Simulation summary

Ga7AlAs8 (F-43m, cubic), Na substitutional on Al (Na_Al), alloy with an ordered atomic arrangement by DD-RSH-CAM => shortest Na–As separation, defect charge 0 2.65 Å, off-center displacement of Na (charge state 0) 0.45 Å, shortest Na–As separation, defect charge -1 2.61 Å, off-center displacement of Na (charge state -1) 0.46 Å, shortest Na–As separation, defect charge -2 2.57 Å, off-center displacement of Na (charge state -2) 0.05 Å